Computed values

ZrNi12 in I4/mmm was studied in r2SCAN meta-GGA, where its avg. Bader charge (Zr) equals 1.83 e and its avg. Bader charge (Ni) equals -0.15 e.
Within r2SCAN meta-GGA, Sr2ZnSnS5 in Cmc21 is found to have an avg. Bader charge (Sr) of 1.55 e, an avg. Bader charge (Zn) of 0.92 e, an avg. Bader charge (Sn) of 1.67 e and an avg. Bader charge (S) of -1.14 e.
Sc3RhSi3 in C2/m was studied in r2SCAN meta-GGA, where its avg. Bader charge (Sc) equals 1.52 e, its avg. Bader charge (Rh) equals -1.45 e and its avg. Bader charge (Si) equals -1.04 e.
K2Tl(CO3)2 in C2/m was studied in r2SCAN meta-GGA, where its avg. Bader charge (K) equals 0.88 e, its avg. Bader charge (Tl) equals 1.19 e, its avg. Bader charge (C) equals 2.31 e and its avg. Bader charge (O) equals -1.26 e.
Within r2SCAN+rVV10, In2S3 in Imm2 is found to have an avg. Bader charge (In) of 1.32 e and an avg. Bader charge (S) of -0.88 e.
K6InS4Cl in P63mc was studied in r2SCAN+rVV10, where its avg. Bader charge (K) equals 0.81 e, its avg. Bader charge (In) equals 1.22 e, its avg. Bader charge (S) equals -1.31 e and its avg. Bader charge (Cl) equals -0.84 e.
Within r2SCAN+rVV10, C6H9N3S3 in P63/m is found to have an avg. Bader charge (C) of 0.43 e, an avg. Bader charge (H) of 0.08 e, an avg. Bader charge (N) of -1.26 e and an avg. Bader charge (S) of 0.15 e.
Mg2ScTaN4 in P2/m was studied in r2SCAN meta-GGA, where its avg. Bader charge (Mg) equals 1.72 e, its avg. Bader charge (Sc) equals 1.89 e, its avg. Bader charge (Ta) equals 2.58 e and its avg. Bader charge (N) equals -1.98 e.